{"compound": "VWSi2", "space_group": "P1", "method": "r²SCAN", "net magnetic moment [μB/atom]": 0.00}
{"compound": "ZnAl2SiO6", "space_group": "Cmcm", "method": "r²SCAN", "net magnetic moment [μB/atom]": 0.00}
{"compound": "Ba3HfSe5", "space_group": "No. 15", "method": "r²SCAN", "net magnetic moment [μB/atom]": 0.00}
{"compound": "pyrochlore-type O7Sc2Si2", "method": "r²SCAN", "net magnetic moment [μB/atom]": 0.00}
{"compound": "FO9Se2YZr5", "space_group": "No. 25", "method": "r²SCAN", "net magnetic moment [μB/atom]": 0.00}
{"compound": "YMoSbO7", "space_group": "P-3", "method": "r2SCAN+rVV10", "net magnetic moment [μB/atom]": 0.00}
{"compound": "baddeleyite-type FOSc", "method": "r²SCAN", "net magnetic moment [μB/atom]": 0.00}
{"compound": "BGaN2", "space_group": "No. 33", "method": "r²SCAN", "net magnetic moment [μB/atom]": 0.00}
{"compound": "Cu2NiS5W", "space_group": "No. 121", "method": "r2SCAN+rVV10", "net magnetic moment [μB/atom]": 0.00}
{"compound": "CrF7W", "space_group": "No. 4", "method": "r2SCAN+U+rVV10", "remark": "the magnetic order is undecided", "net magnetic moment [μB/atom]": 0.17}
{"compound": "HfRuW", "space_group": "No. 11", "method": "r²SCAN", "net magnetic moment [μB/atom]": 0.00}
{"compound": "MoTe", "space_group": "No. 148", "method": "r2SCAN+rVV10", "net magnetic moment [μB/atom]": 0.00}
{"compound": "AuInSe2", "space_group": "No. 84", "method": "r²SCAN", "net magnetic moment [μB/atom]": 0.00}
{"compound": "CoNiSe4", "space_group": "No. 10", "method": "r²SCAN", "net magnetic moment [μB/atom]": 0.00}
{"compound": "As4Nb3", "space_group": "No. 220", "method": "r2SCAN+rVV10", "net magnetic moment [μB/atom]": 0.00}
{"compound": "CrF5V", "space_group": "No. 15", "measured": "saturation moment per atom 0.123 μB", "method": "r2SCAN+U", "net magnetic moment [μB/atom]": 0.00}